PtPd8As2 (space group P-1), neutral Pd vacancy (next to 2 As), 33-atom cell, from the pure elements | SOGGA (remark: doubtful: it includes the strain energy of another functional's geometry) | formation energy: 1.40 eV
Sn3GeSSe7 (space group Cm), two-dimensional crystal, thickness of 2 layers | rVV10 (remark: doubtful) | conduction band minimum below the vacuum level: 5.73 eV
Cu5NiAl6 (space group P2/m) | r²SCAN | formation enthalpy: -0.29 eV per atom
Al4C2SSe (space group I-4), chlorine-on-selenium substitution (ClSe), 1 of 8 replaced | r²SCAN+rVV10 | ΔE_sub: 0.82 eV
RuAsSe (space group P21), carbon-on-arsenic substitution (CAs) (site 1 of 2), 1 of 12 replaced | r²SCAN+D3(BJ)-ATM | net spin magnetic moment per cell: 1 μB | maximum atom-resolved spin moment: 0.268 μB
3C-SiC, vanadium-on-silicon substitution, dopant: V, 3.7% | GGA-PBEsol (remark: doubtful: the moment doesn't fit the electron count, so bands are partly filled on this k-mesh) | net spin magnetic moment per cell: 0.626 μB | maximum atom-resolved spin moment: 0.553 μB
RaBiO2I(100) slab (space group Cmcm), 6.2 Å thick film | r²SCAN | ionisation energy: 6.41 eV
Ta4WMn5(110) slab (space group P4/mmm), 8.5 Å thick film | GGA-PBEsol | surface energy γ: 3.12 J/m^2
Ca5PdAg4 (space group P4/mmm), (101) surface, 10.6 Å film | optB88-vdW (remark: doubtful: it includes the strain energy of another functional's geometry) | surface energy γ: 0.89 J/m^2
Ta10Nb (space group C2/m) | HSE12s | calculated E_g: 0.00 eV
ZnGaSnSb3(010) slab (space group Imm2), 8.9 Å thick film | r²SCAN | ionisation energy: 4.65 eV
Rb3K2CuP2 (space group R-3m) | GAM (remark: doubtful) | hole eff. mass (directional harmonic avg.): 1.549 m0
HfSn2S2Te3Se (space group Cm) | HSE06+D3(BJ) | calculated E_g: 0.00 eV
Ag3Zn3Al2 (space group C2/m) | SCAN+rVV10 | average DOS within approximately ±0.2 eV of the Fermi level: 0.226 states/eV per atom
HfO2(100) slab (space group Pmn21), 5.1 Å thick film | r²SCAN | surface energy γ: 2.13 J/m^2
Ba2CN2Br2 (space group C2/m) | PET-OMat-S (machine-learned potential) | polycrystalline shear modulus in the Voigt-Reuss-Hill approximation: 10.64 GPa | Hill Young's modulus E_H: 28.58 GPa | ν_VRH: 0.343 | speed of sound (longitudinal, polycrystalline): 3.308 km s⁻¹ | transverse sound velocity v_t of the polycrystalline aggregate: 1.619 km s⁻¹ | θ_D^el: 178.9 K
Al2AsSb (space group I-42d) | GGA-PBEsol (remark: doubtful) | average ε_∞: 10.95 | direction-averaged n(0): 3.309
MgIn2As2 (space group P63/mmc), (11-20) surface, 8.1 Å film | HSE | calculated smallest direct gap: 0.460 eV
Sc7NiI12 (space group R-3), neutral iodine self-interstitial (I_i), 40-atom host supercell | HSE (remark: doubtful) | calculated largest energy gap near the Fermi level: 0.488 eV | calculated energy gap between occupied and unoccupied states: 0.488 eV
SrYAu2Zn2 (space group P-3m1), (11-20) surface, 4.5 Å film | GGA-PBEsol (remark: doubtful) | average DOS within approximately ±0.2 eV of the Fermi level: 0.812 states/eV per atom
Pd13Ag3 (space group Amm2), neutral palladium vacancy (VPd) (site 3 of 7), 32-atom host supercell | r²SCAN+SOC | average DOS within approximately ±0.4 eV of the Fermi level: 1.309 states/eV per atom
TiSi(100) slab (space group Cmmm), 16.2 Å thick film | r²SCAN | surface energy γ: 1.59 J/m^2
Ta4Mo3 (space group R-3m) | SevenNet-l3i5 (machine-learned potential) | lowest q = 0 optical phonon frequency ν_opt (minus sign if imaginary): 90.69 cm-1
TiCu2Sb (space group P4/mmm), germanium-on-antimony substitution (GeSb), 1 of 8 replaced | r²SCAN | lattice parameter along the a axis: 3.879 Å | c-axis length: 4.014 Å | average distance from the dopant site to its 12 nearest neighbors: 2.717 Å | relative change in mean atomic volume: -1.363 %